Computed values

At the r2SCAN+rVV10 with independent particles and HSE06's gap, where absorption reaches 1 per μm level, Ba4LaSbTe4 [I4/mmm] shows a photon energy at which the absorption coefficient reaches 1 μm⁻¹ of 0.73 eV.
At the r2SCAN with independent particles and HSE06's gap, where absorption reaches 1 per μm level, mercuric tellurite (HgTeO3) [Pnma, orthorhombic] shows a photon energy at which the absorption coefficient reaches 1 μm⁻¹ of 3.90 eV.
At the r2SCAN+rVV10 with independent particles and HSE06's gap, where absorption reaches 1 per μm level, cotunnite-type SrCl2 [Pnma] (gap: HSE06, wavelength: 589, thickness: 500) shows a photon energy at which the absorption coefficient reaches 1 μm⁻¹ of 7.12 eV.
According to r2SCAN+rVV10 with independent particles and G0W0's gap, where absorption reaches 1 per μm, NaBaSb [P-62m] has a photon energy at which the absorption coefficient reaches 1 μm⁻¹ of 1.76 eV.
At the r2SCAN+rVV10 with independent particles and HSE06's gap, where absorption reaches 1 per μm level, LiBaSb [P63/mmc] (remark: by direct transitions alone, 0.23 eV above the indirect gap) shows a photon energy at which the absorption coefficient reaches 1 μm⁻¹ of 1.48 eV.
At the r2SCAN+rVV10 with independent particles and HSE06's gap, where absorption reaches 1 per μm level, Li4Mg2ON2 [P3m1] shows a photon energy at which the absorption coefficient reaches 1 μm⁻¹ of 2.34 eV.
According to r2SCAN+rVV10 with independent particles and r2SCAN+rVV10's gap, where absorption reaches 1 per μm, stannous sulfide (SnS) [P6_3mc, hexagonal] (gap: own, wavelength: 589, thickness: 500) (remark: by direct transitions alone, 0.41 eV above the indirect gap) has a photon energy at which the absorption coefficient reaches 1 μm⁻¹ of 0.96 eV.
At the r2SCAN with independent particles and r2SCAN's gap, where absorption reaches 1 per μm level, K2TiH6 [Fm-3m, cubic] (remark: by direct transitions alone, 0.12 eV above the indirect gap) shows a photon energy at which the absorption coefficient reaches 1 μm⁻¹ of 2.35 eV.
At the r2SCAN+rVV10 with independent particles and HSE06's gap, where absorption reaches 1 per μm level, SrLuCuTe3 [Cmcm, orthorhombic] (remark: by direct transitions alone, 0.74 eV above the indirect gap) shows a photon energy at which the absorption coefficient reaches 1 μm⁻¹ of 1.99 eV.
According to r2SCAN+rVV10 with independent particles and HSE06's gap, where absorption reaches 1 per μm, K2BaSnTe4 [I-42m, tetragonal] (remark: 0.71 eV above the gap) has a photon energy at which the absorption coefficient reaches 1 μm⁻¹ of 2.27 eV.
At the r2SCAN+rVV10 with independent particles and HSE06's gap, where absorption reaches 1 per μm level, Cs3AgAuI5 [Cc, monoclinic] (gap: HSE06, wavelength: 1550, thickness: 500) (remark: by direct transitions alone, 0.21 eV above the indirect gap) shows a photon energy at which the absorption coefficient reaches 1 μm⁻¹ of 3.24 eV.
According to r2SCAN with independent particles and HSE06's gap, where absorption reaches 1 per μm, zinc diselenite (ZnSe2O5) [Pbcn, orthorhombic] (remark: 0.31 eV above the gap) has a photon energy at which the absorption coefficient reaches 1 μm⁻¹ of 4.72 eV.
According to an independent-particle absorption spectrum (r2SCAN, shifted to HSE06's gap), LiNbO2 [P63/mmc] has a photon energy at which the absorption coefficient reaches 1 μm⁻¹ of 2.39 eV, an electronic contribution to the relative permittivity at the independent-particle level of 7.79, a zero-frequency birefringence at the independent-particle level of 0.956, a n(0) (IPA) of 2.79 and a calculated blueshift of the optical absorption onset from the electronic band gap of 0.00 eV.
According to r2SCAN+rVV10 with independent particles and HSE06's gap, where absorption reaches 1 per μm, NaCuS [Pnma, orthorhombic] (remark: by direct transitions alone, 0.28 eV above the indirect gap) has a photon energy at which the absorption coefficient reaches 1 μm⁻¹ of 2.80 eV.
At the r2SCAN with independent particles and HSE06's gap, where absorption reaches 1 per μm level, SnO [P21/c] (remark: by direct transitions alone, 0.48 eV above the indirect gap) shows a photon energy at which the absorption coefficient reaches 1 μm⁻¹ of 2.58 eV.
At the r2SCAN+rVV10 with independent particles and HSE06's gap, where absorption reaches 1 per μm level, gallium(II) oxide (GaO) [Pbca, orthorhombic] shows a photon energy at which the absorption coefficient reaches 1 μm⁻¹ of 3.25 eV.
According to r2SCAN+rVV10 with independent particles and r2SCAN+rVV10's gap, where absorption reaches 1 per μm, germanium ditelluride (GeTe2) [I-42d, tetragonal] (remark: by direct transitions alone, 0.94 eV above the indirect gap) has a photon energy at which the absorption coefficient reaches 1 μm⁻¹ of 1.34 eV.
At the r2SCAN with independent particles and LDA's gap, where absorption reaches 1 per μm level, Ca2ZnH6 [Fm-3m, cubic] (gap: own, wavelength: 589, thickness: 500) shows a photon energy at which the absorption coefficient reaches 1 μm⁻¹ of 1.17 eV.
According to r2SCAN+rVV10 with independent particles and HSE06's gap, where absorption reaches 1 per μm, cubic K2Sn2O3 (remark: by direct transitions alone, 0.05 eV above the indirect gap) has a photon energy at which the absorption coefficient reaches 1 μm⁻¹ of 1.80 eV.
According to r2SCAN+rVV10 with independent particles and HSE06's gap, where absorption reaches 1 per μm, Sr2SiP4 [I-42d, tetragonal] (remark: by direct transitions alone, 0.13 eV above the indirect gap) has a photon energy at which the absorption coefficient reaches 1 μm⁻¹ of 1.57 eV.
According to r2SCAN+rVV10 with independent particles and HSE06's gap, where absorption reaches 1 per μm, Na3Cu3As2 [R-3m, rhombohedral] (remark: by direct transitions alone, 0.29 eV above the indirect gap) has a photon energy at which the absorption coefficient reaches 1 μm⁻¹ of 1.17 eV.
According to r2SCAN+rVV10 with independent particles and r2SCAN+rVV10's gap, where absorption reaches 1 per μm, SnNBr [Pmmn, orthorhombic] (remark: by direct transitions alone, 0.77 eV above the indirect gap) has a photon energy at which the absorption coefficient reaches 1 μm⁻¹ of 2.43 eV.
According to r2SCAN with independent particles and HSE06's gap, where absorption reaches 1 per μm, silver pyrotungstate (Ag2W2O7) [P-1, triclinic] (remark: by direct transitions alone, 0.10 eV above the indirect gap) has a photon energy at which the absorption coefficient reaches 1 μm⁻¹ of 3.80 eV.
At the r2SCAN with independent particles and HSE06's gap, where absorption reaches 1 per μm level, Ca3Ga4MoO12 [Ia-3, cubic] (gap: HSE06, wavelength: 589, thickness: 500) (remark: by direct transitions alone, 0.07 eV above the indirect gap) shows a photon energy at which the absorption coefficient reaches 1 μm⁻¹ of 3.32 eV.